N12 gives a Si-for-As substitution (site 1 of 4) in AlGa2As2Sb [No. 156] (1 in every 12 substituted) an energy of substitution of 1.2 eV.

r2SCAN predicts that SrIn2Bi [Pmmn] has a D(E) averaged from about 0.2 eV below to about 0.2 eV above E_F of 0.312 states/eV per atom.

PBEsol gives ZrAuInTe3(010) [No. 11] (film thickness 4.1 Å) a mean NN distance of 2.762 Å, an extent of the slab's atomic coordinates along the surface normal of 3.652 Å and a shortest interatomic distance of 2.684 Å.

LDA gives InNbTi2(110) [No. 225] (film thickness 4.6 Å) (remark: doubtful: it includes the strain energy of another functional's geometry) a specific surface energy of 2.0 J/m2.

r2SCAN+rVV10 gives Mo3N2 [No. 166] a heat of formation of -0.5 eV per atom.

r2SCAN+D3(BJ)-ATM gives a 2D sheet of MoMgF6 [No. 12] (2L) a total magnetic moment per atom of 0.2 Bohr magnetons per atom.

r2SCAN+SOC predicts that the (101) surface of W4Rh5Zn [P4/mmm] (5.4 Å film) (remark: doubtful: it includes the strain energy of another functional's geometry) has a specific surface energy of 3.0 J/m2.

r2SCAN+SOC predicts that neutral interstitial Nb in WVNb2C3 [No. 160] (28-atom supercell, elemental reference states) (remark: doubtful: it includes the strain energy of another functional's geometry) has a defect formation energy of 4.2 eV.

LDA gives the (010) surface of NiAgCu2Al6 [Cm] (6.2 Å film) (remark: doubtful: it includes the strain energy of another functional's geometry) a specific surface energy of 1.5 J/m2.

HSE06 gives a neutral As antisite on the Ga site (next to 1 As and 3 P) in Al5Ga3P4As4 [No. 160] (48-atom supercell, elemental reference states) (remark: doubtful: it includes the strain energy of another functional's geometry) a defect formation energy of 2.7 eV.

r2SCAN gives a Sc-for-Ni substitution in In3Ni2 [No. 164] (with 5.56% scandium) a cell parameter a of 4.428 Å, a unit-cell edge length c of 5.312 Å, a mean dopant-site bond length (CN = 11) of 2.865 Å and a relative change in volume per atom of 2.564 %.

PBEsol predicts that a neutral Sn vacancy in Ti5In2Sn [I4/mmm] (40-atom cell) has a D(E) averaged from about 0.4 eV below to about 0.4 eV above E_F of 1.102 states/eV per atom.

LDA gives I substituting for Te (site 2 of 2) in Ge7S3Se2Te2 [P1] (1 in 4) an energy of substitution of 0.3 eV.

r2SCAN predicts that In4S3Se3(100) [No. 5] (film thickness 9.8 Å) has a specific surface energy of 0.4 J/m2.

SevenNet-0 (machine-learned potential) predicts that KIBr2 [No. 166] has a heat of formation of -1.1 eV per atom.

r2SCAN predicts that a neutral Ir antisite on the Ta site in IrNb2Ta [No. 131] (32 atoms per supercell) has an average outward breathing displacement of the defect's nearest neighbours of -0.009 Å and a maximum host-atom displacement of 0.056 Å.

HSE03 predicts that a neutral S-on-Al antisite in AlSnS2 [R-3m] (28-atom cell) has a D(E) averaged from about 0.4 eV below to about 0.4 eV above E_F of 0.138 states/eV per atom.

optB86b-vdW gives In substituting for Al (site 7 of 8) in Al8PAs3Sb4 [Pm] (1 in 16) a calculated widest DOS gap near the Fermi level E_F of 0.607 eV and a calculated E_LUMO − E_HOMO of 0.607 eV.

PET-MAD-S 1.6 (machine-learned potential) gives a neutral vacant Ta site in MoW4Nb2Ta [No. 47] (32-atom supercell, elemental reference states) a defect formation energy of 3.0 eV.

r2SCAN predicts that a Fe-for-Cu substitution in SnCu4Sr [No. 216] (1 in every 16 substituted) has a cell parameter a of 7.379 Å, a mean dopant-site bond length (CN = 6) of 2.598 Å and a relative change in volume per atom of 0.612 %.

r2SCAN predicts that a Ti-for-Y substitution in Zn2Ni4Y2La [No. 12] (1 in every 8 substituted) has a cell parameter a of 9.665 Å, a b of 4.137 Å, a unit-cell edge length c of 8.059 Å, a mean dopant-site bond length (CN = 13) of 2.976 Å and a relative change in volume per atom of -1.858 %.

WC gives Ba2ScSnO6 [P4/mmm] a D(E) averaged from about 0.4 eV below to about 0.4 eV above E_F of 0.705 states/eV per atom.

r2SCAN predicts that Ni4Zr3Si2(10-10) [No. 189] (film thickness 5.4 Å) has a specific surface energy of 2.4 J/m2.

r2SCAN+D3(BJ)-ATM gives In2CuSe3Cl(010) [No. 8] (film thickness 6.1 Å) an E_vac − E_VBM of 5.6 eV.